Simulation summary

Calculations on orthorhombic Ga2N5SbScY (Imm2) with r2SCAN+SOC (remark: doubtful: it includes the strain energy of another functional's geometry) yield an energy of mixing ΔE_mix (reference states: Sc2Ga2YN5 and Sb2Ga2YN5, both in space group I-4m2) of 7.540 meV per atom.